DFT results

r2SCAN gives Al2 B3 N4 P1 (space group No. 44) (remark: doubtful) an average electron effective mass of 0.50 m_0.
HSE06 gives InGaSb2O8 (space group P-1) an average electron effective mass of 0.26 m_0.
r2SCAN+rVV10 predicts that Hg3Zn4Se7 (mercury zinc selenide) (space group No. 146) has an average electron effective mass of 0.06 m_0.
MVS predicts that Na2ZrO3 (sodium zirconium oxide) (space group No. 65) has an average electron effective mass of 0.76 m_0.
HISS gives Zr3Pt4As4 (space group I-42m) an average electron effective mass of 0.32 m_0.
r2SCAN gives Ca2 Cd1 O6 Te1 (space group No. 225) an average electron effective mass of 0.28 m_0.
PBEsol predicts that SrIn2PbCl6 (strontium indium lead chloride) (space group No. 146) has an average electron effective mass of 1.30 m_0.
r2SCAN predicts that Ag3 Cu1 Ge2 S4 Te2 (space group No. 1) has an average electron effective mass of 0.10 m_0.